Simulation summary

At the ωB97M-V/SMD//B3LYP-D4 level, the intermediate in the aqueous cleavage of the Si-O bond of Si(CH3)2(OH)-OH (a cluster model of a low-k organosilicate) by HF (3 further explicit waters, etchant at 1 mol/L, associative path; at this point: adduct) shows a WBI(Si–O_leaving) of 0.63, a net atomic charge of the silicon centre from intrinsic atomic orbitals of 1.72 e, a charge of the departing O atom in the intrinsic atomic orbital basis of -0.82 e and a Wiberg bond index of the newly formed Si–F bond of 0.44. At the ωB97M-V/SMD//B3LYP-D4 level, the second intermediate in the aqueous cleavage of the Si-O bond of SiF3-OSi(CH3)3 (a cluster model of a silylated oxide or low-k film) by water (helped by H3PO4) (3 further explicit waters, etchant at 1 mol/L, associative path; at this point: adduct) shows a WBI(Si–O_leaving) of 0.68, a net atomic charge of the silicon centre from intrinsic atomic orbitals of 2.00 e and a charge of the departing O atom in the intrinsic atomic orbital basis of -0.99 e. At the ωB97M-V/SMD//B3LYP-D4 level, the second intermediate in the aqueous cleavage of the Si-O bond of SiF3-OSiH3 (a cluster model of SiO2) by H3PO4 with H3O⁺ (3 further explicit waters, etchant at 1 mol/L, its parts already together, associative path; at this point: adduct) shows a WBI(Si–O_leaving) of 0.44, a net atomic charge of the silicon centre from intrinsic atomic orbitals of 2.05 e and a charge of the departing O atom in the intrinsic atomic orbital basis of -0.85 e. According to ωB97M-V/SMD//B3LYP-D4, the second intermediate in the aqueous cleavage of the Si-O bond of SiF3-OGe(OH)3 (a cluster model of SiGe's oxide) by H3PO4 (3 further explicit waters, etchant at 1 mol/L, associative path; at this point: adduct) has a WBI(Si–O_leaving) of 0.58, a net atomic charge of the silicon centre from intrinsic atomic orbitals of 1.96 e and a charge of the departing O atom in the intrinsic atomic orbital basis of -0.98 e.